First-principles data

alpha-GaN, substitutional Si impurity at the N site (Si_N), charge 0, spin 1/2, about C1 symmetry, nucleus: N with 4 Ga at 1.93 to 1.97 Å, 3.26 Å from the atom with the most spin
functional: PBEsol on HSE06 geometries
isotropic ¹⁴N hyperfine coupling a: 9.58 MHz
axial ¹⁴N hyperfine coupling b (A∥ = a + 2b): 3.65 MHz
quadrupole coupling eQVzz/h of ¹⁴N: 0.32 MHz
net spin on the atom (in its Voronoi cell): 0.072 electrons

β-Si₃N₄, P–B defect pair (P_Si–B_Si), charge -1, spin 1/2, about C1 symmetry, nucleus: N with 1 P at 1.72 Å and 2 Si at 1.74 to 1.75 Å, 1.72 Å from the atom with the most spin
functional: HSE06
remark: this charge is never the stable one
isotropic ¹⁴N hyperfine coupling a: 26.7 MHz
axial ¹⁴N hyperfine coupling b (A∥ = a + 2b): 3.14 MHz
quadrupole coupling eQVzz/h of ¹⁴N: -3.20 MHz
field-gradient asymmetry η: 0.54
net spin on the atom (in its Voronoi cell): 0.075 electrons
net s spin on the atom (in its PAW sphere): 0.009 electrons